Simulation summary

Task: estimate the DFT (PBEsol) result for the band of the antisymmetric Hf-O stretch of OH bonded to three Hf (mixed with the antisymmetric Hf-O stretch of OH bonded to two Hf; one mode per cell) at the reacting site after the step O-H* + HfCl4 → O-HfCl3* + HCl on hydroxylated monoclinic HfO2(001), with 7.6 bridging OH per nm² (1.1 nm² cell) (remark: not checked against measurements; the product may have lower forms; less sure, as it couples to atoms that were held; rough, from few k-points).
Answer: IR intensity per cell summed over both in-plane directions 5.3 km/mol

Task: estimate the r2SCAN+rVV10 result for a single Ni adatom on 1.5% biaxially tensile-strained Cu(100) (remark: this method missed its lab check on metal adatoms).
Answer: adsorption energy relative to the free atom (negative = bound) -3.469 eV

Q: What does r2SCAN+rVV10 with HSE06 band edges + a hydrogenic model with r2SCAN's band mass give for an Ag interstitial defect (Ag(i)) in Al2 As1 Sb1 in No. 115 (ordered alloy, at the chemical-potential limit that minimizes the defect formation energy, μ_Ag = 0 eV referenced to the element) (remark: a lower state may be missing; not checked against measurements)?
A: The E_form at the VBM (q = 0) is 1.88 eV.

Q: What does r2SCAN+rVV10 on r2SCAN geometries give for an extra Mn atom in amorphous HfSiO4 (Fermi level at mid-gap) (remark: not checked against measurements; a learned potential made the glass)?
A: The energetically favored charge state is 2 e.

Task: estimate the HSE06 hybrid DFT result for the vacancy-S pair (VGa–SN) in GaN (gallium(III) nitride) (charge +1, spin 3/2, about C3v symmetry, nucleus: Ga with 4 N at 1.93 to 1.94 Å, 1.93 Å from the atom with the most spin, mean of 6 alike) (remark: the ground state is unsure; the isotropic part lacks core polarization).
Answer: ⁶⁹Ga isotropic hyperfine coupling -35.0 MHz and Ga-69 dipolar hyperfine constant A_dip (A∥ = A_iso + 2A_dip) 0.32 MHz

Task: estimate the RPBE//rev-vdW-DF2 result for the reaction Ru(Me-amd)2(CO)2* + H* → Ru(Me-amd)(CO)2* + HMe-amd* on Al/Ru-terminated RuAl(110) (HMe-amd: N,N'-dimethylacetamidine, Me-amd: N,N'-dimethylacetamidinate) (remark: this method puts whole depositions too far uphill).
Answer: reaction energy E_rxn, non-interacting separate adsorbates -0.76 eV

Task: estimate the B3LYP-D4/C-PCM result for the second transition state in the aqueous cleavage of the Si-Si bond of SiF3-Si(SiH3)(GeH3)2 (a cluster model of SiGe) by HF2⁻ (3 further explicit waters, etchant at 1 mol/L, associative path; at this point: Si-F forms and H transfer).
Answer: d(Si–Si) for the bond to the leaving group 2.369 angstrom, abs(ν_imag) 126 cm⁻¹, Si···F distance for the bond being formed 2.387 angstrom and angle between the incoming and leaving groups at the reaction center 80 °

Task: estimate the r2SCAN meta-GGA result for an O atom (bonded to 2 In and 1 Ga; 2.47 Å from the defect) at an O vacancy with one H 2.5 Å away (charge -1; as H on metal; the missing O was bonded to 3 In; the metals nearest to the vacant site are In at 1.9 Å, In at 2.2 Å, In at 2.4 Å, In at 2.5 Å and Ga at 3.6 Å) in non-crystalline In–Ga–Zn oxide with [In]:[Ga]:[Zn] = 5:1:6 (remark: such values missed their lab check; a learned potential made the glass; it may ionize in a larger cell; metals trap two of the electrons, and in HSE06 such forms are almost never as stable as charge +1; includes a lasting rearrangement of the glass).
Answer: nuclear quadrupole coupling constant C_Q of ¹⁷O 5.18 MHz and EFG asymmetry parameter η 0.37

Task: estimate the r2SCAN meta-GGA result for Be on the Ga site (BeGa) in GaP (gallium(III) phosphide) (charge -1, Td symmetry, atom: the defect's Be, with 4 P as neighbours).
Answer: single-atom spring constant k_max along the stiffest direction with all other atoms clamped 7.51 eV/Å², on-site force constant along the intermediate principal axis (all other atoms fixed) 7.50 eV/Å² and on-site force constant along the softest direction (all other atoms fixed) 7.50 eV/Å²

Q: What does G0W0@ωB97X-D3(BJ)//ωB97X-D3(BJ) give for gaseous TaF5(PMe3) (name: pentafluoro(trimethylphosphine)tantalum) (remark: not checked against measurements)?
A: The binding energy of occupied level 13 counted down from the HOMO, degenerate levels counted once is 16.7 eV, the binding energy of occupied level 14 counted down from the HOMO, degenerate levels counted once is 16.9 eV, the binding energy of occupied level 15 counted down from the HOMO, degenerate levels counted once is 18.9 eV, the binding energy of occupied level 16 counted down from the HOMO, degenerate levels counted once is 23.5 eV, the binding energy of occupied level 17 counted down from the HOMO, degenerate levels counted once is 25.4 eV and the binding energy of occupied level 18 counted down from the HOMO, degenerate levels counted once is 35.5 eV.

Task: estimate the ωB97M-V//ωB97X-D3(BJ) result for the gas-phase reaction Pt(CH2CHCH2)2 + CH3CH2OH → Pt(CH2CHCH2)(CH3CH2O) + CH3CHCH2 (remark: this method missed its lab check on transition metals' reaction enthalpies).
Answer: molar reaction enthalpy ΔrH at T = 298 K 69.9 kJ/mol, reaction free energy ΔG at 100 °C and 1 bar 61.0 kJ/mol, reaction free energy ΔG at 200 °C and 1 bar 59.7 kJ/mol, reaction free energy ΔG at 300 °C and 1 bar 58.6 kJ/mol and reaction free energy ΔG at 400 °C and 1 bar 57.7 kJ/mol

Task: estimate the DD-PBE0 on HSE06 geometries result for Si on Al's site next to Y on Al's site in alpha-Al2O3 in R-3c (charge 0, spin 1/2, about C3 symmetry, nucleus: Al with 6 O at 1.83 to 2.01 Å, 3.39 Å from the atom with the most spin, mean of 3 alike) (remark: this charge is never the stable one; the isotropic part lacks core polarization).
Answer: isotropic hyperfine parameter a for ²⁷Al 5.99 MHz and ²⁷Al dipolar hyperfine coupling b (A∥ = a_iso + 2b) 0.61 MHz

Q: What does LAK on r2SCAN geometries give for AlAs (F-43m) with Si on 3.12% of the As sites (6.8×10²⁰ cm⁻³) (periodic array of neutral dopants, at the undoped r2SCAN lattice, no spin-orbit coupling) (remark: not checked against measurements)?
A: The unfolded spectral weight at the Fermi level is 70 %, the Si character of the band at the Fermi surface is 12 % and the site-projected band weight at the Fermi surface (replaced atom, before doping) is 2.5 %.

Task: estimate the DFT (PBEsol) result for the band of the bend of CH bonded to two C, Pt and Ru (the 6th highest in wavenumber of 8 such; one mode per cell) at the reacting site after the step Pt(MeCp)Me3 → C9H15Pt* + H* (Pt(MeCp)Me3 dissociates at a C-H bond of the ring's methyl) on bare Ru(0001) (1.0 nm² cell) (remark: not checked against measurements; the product may have lower forms).
Answer: surface-normal component of the infrared intensity per cell 0.0 km/mol

Q: What does r2SCAN meta-GGA give for Cl substituting for N at the cation-centred (111) coherent twin boundary in ZrN (zirconium mononitride) in No. 225?
A: The Bader charge of Cl at the site nearest the fault plane is -1.04 e, the distance between chlorine and its closest atom, for Cl on the site nearest the fault plane is 2.504 angstrom, the Bader charge of Cl far from the fault is -0.99 e, the shortest interatomic distance to Cl at a site far from the fault is 2.546 angstrom and the V_rel (far from the fault) is 11.9 Å³.

Task: estimate the HSE06 hybrid DFT result for Co on the In site (CoIn) in ZnInGaO4 (indium gallium zinc oxide) in No. 160 (remark: this method missed its lab check).
Answer: upper limit of the stable charge-state range 1 e and lowest stable net charge -1 e

Q: What does r2SCAN meta-GGA give for a complex of vanadium on the Si site and Cl on the C site in 4H-silicon carbide in No. 186 (on h-site C and h-site Si, spin moment 2 μB for charge 0 and 3 μB for charge -1, metastable state at charge 0) (remark: the spin is unsure; depends on the cell's size; such values missed their lab check)?
A: The E_rel (q = 0, from the q = -1 geometry) is 0.42 eV, the S (q = 0, from the q = -1 geometry) is 7.4, the effective phonon energy ħΩ in charge state 0, along the 0/-1 configuration coordinate is 50 meV, the E_rel (q = -1, from the q = 0 geometry) is 0.29 eV, the S (q = -1, from the q = 0 geometry) is 4.9 and the effective phonon energy ħΩ in charge state -1, along the 0/-1 configuration coordinate is 49 meV.

Q: What does binary-encounter-Bethe (BEB) theory on G0W0 levels//ωB97X-D3(BJ) give for gaseous SiH3(NCO) (name: (isocyanato)silane) (remark: not checked against measurements)?
A: The electron-impact total ionization cross section (TICS) at 100 eV is 8.50 Å², the electron-impact total ionization cross section (TICS) at 200 eV is 6.88 Å², the electron-impact total ionization cross section (TICS) at 500 eV is 4.10 Å² and the electron-impact total ionization cross section (TICS) at 1000 eV is 2.50 Å².

Task: estimate the one-shot HSE06 on r2SCAN+rVV10 orbitals and geometries result for a t-Hf0.5Zr0.5O2 (112) slab in vacuum (P42/nmc, 8 cation layers) (indices based on a 3.6 × 3.6 × 5.2 Å unit cell, alternating Hf/Zr layers, 3 NH substituted for O per 37 Å² on each side) (remark: not checked against measurements; it may have no barrier to the lower form; only metastable).
Answer: surface energy (mean of both faces, relative to the crystal and free NH3 and H2O at 0 K) 2.64 J m-2 and relative energy (references: monoclinic P21/c bulk, free NH3 and free H2O, 0 K) 882.0 meV per cation

Q: What does PBEsol on r2SCAN geometries give for vacancy-mediated Au diffusion in ZrC (zirconium monocarbide) in No. 225 (occupying the Zr lattice site, associated with a missing Zr atom) (remark: not checked against measurements; an upper bound; a lower path may be missing; activation energies built on it missed their lab check)?
A: The migration energy for three-dimensional diffusion is 5.76 eV and the maximum saddle-point energy of the dopant-moving jumps, with the lowest dopant–vacancy pair as zero is 5.01 eV.

Q: What does r2SCAN on PBEsol geometries give for randomly placed Ti atoms on Ta sites in Ta in Im-3m (12.0 per 100 lattice sites)?
A: The approx. Ta share of PDOS(EF) is 86 % and the approx. Ti share of PDOS(EF) is 14 %.

Q: What does r2SCAN on HSE06 geometries give for Pt on Ti's site in rutile TiO2 in P42/mnm (charge +1, spin 1/2, about C1 symmetry, nucleus: O with 3 Ti at 1.93 to 1.99 Å, 2.76 Å from the atom with the most spin, mean of 2 alike)?
A: The electric quadrupole interaction constant eQV_zz/h of O-17 is 1.49 MHz and the atomic spin population (Voronoi partitioning) is 0.018 electrons.

Task: estimate the LAK on r2SCAN geometries result for an O atom (bonded to 2 In and 1 Ga; 4.00 Å from the defect) at an O vacancy (charge 0; the missing O was bonded to 3 Ga; nearest metals Ga at 2.2 Å, Ga at 2.3 Å, Ga at 2.3 Å, Zn at 2.8 Å and Ga at 3.1 Å) in non-crystalline In–Ga–Zn oxide with [In]:[Ga]:[Zn] = 1:4:1 (remark: such values missed their lab check; a learned potential made the glass; includes a lasting rearrangement of the glass).
Answer: nuclear quadrupole coupling constant C_Q of ¹⁷O 5.00 MHz

Task: estimate the r2SCAN+rVV10 result for I adsorbed on clean Ge(100)-p(2×2) with tilted dimers, 6.3 atoms/nm² (1.28 nm² surface cell).
Answer: Q_Bader (mean) of added I bound to 1 Ge -0.28 e and r(I-Ge), average bond length for added I atoms bonded to 1 Ge 2.521 angstrom